CdMg$_2$As$_2$O$_8$ [P$\bar{1}$] by PET-OMat-S (machine-learned potential) -> lowest zone-centre optic mode frequency (negative when imaginary) -44.16 cm^-1
C$_2$H$_{12}$Ga$_2$N$_2$ [P2$_1$/c], external pressure of 1 GPa by HSE06+D3 -> longest center-to-vertex distance in the N coordination polyhedron 1.020 angstrom, (V − V$_0$)/V$_0$ -7.925 %
Os$_2$LuGe$_2$ [I4/mmm] by LDA -> density of states within about 0.2 eV of the Fermi energy 0.604 states/eV per atom
ZnCuO$_2$ [I4$_1$/amd] by r²SCAN -> cell volume per atom 9.6 Å³ per atom
Ba4AsTe2I [I4/mmm], on the lattice of Ba4SbTe2I by r²SCAN -> Debye temperature derived from elastic moduli 168.9 K
PbSb [R3m] by r2SCAN+rVV10 -> mass density 7.609 g cm⁻³, mean nearest-neighbour distance 2.958 angstrom, lattice parameter along the a axis 4.477 angstrom, c 24.81 angstrom, ⟨d$_{NN}$⟩ (Pb site, 4-fold coordination) 2.983 angstrom
FePd4Zn [P4/mmm], +1.2% shear strain between [110] and [001] by r²SCAN (remark: not the ground state) -> density of states within about 0.4 eV of the Fermi energy 0.522 states/eV per atom, largest atomic spin magnetic moment 3.386 μ_B
tetragonal perovskite RuSrO$_3$ [I4/mcm], +1.2% (100) biaxial strain by r²SCAN -> c 8.088 angstrom, mass density 6.365 g cm⁻³, mean nearest-neighbour distance 2.111 angstrom, shortest center-to-vertex distance in the Sr coordination polyhedron 2.578 angstrom, longest center-to-vertex distance in the Sr coordination polyhedron 3.069 angstrom, ε$_{zz}$ (z normal to the (100) plane) -1.070 % [measured: unstrained RuSrO3 (orthorhombic perovskite, Pnma): density = 6.518 g/cm³]
Ta2CrCu [P4/mmm] by HSE06 -> elastic stiffness coefficient c$_{13}$ 154.6 GPa, elastic stiffness coefficient c$_{33}$ 276.4 GPa, elastic stiffness coefficient c$_{44}$ 40.65 GPa, polycrystalline Poisson's ratio ν (Hill average) 0.383, polycrystalline longitudinal sound velocity 4.560 km/s, v$_t$ (polycrystal) 1.987 km/s
inverse Heusler CoFe$_2$Ge by SevenNet-0 (machine-learned potential) -> lowest zone-centre optic mode frequency (negative when imaginary) 109.2 cm^-1
CuCo$_2$Ca$_2$O$_5$ [Amm2], +2% (001) biaxial strain by r²SCAN (remark: doubtful: the run may have ended in a false, metastable or unconverged electronic or spin state) -> total magnetic moment per atom 0.48 μ_B/atom
ZnMn$_5$ [Cmmm], same cell size and shape as Mn$_5$Al by PBEsol+DMFT -> calculated E$_{gap}$ 0.00 eV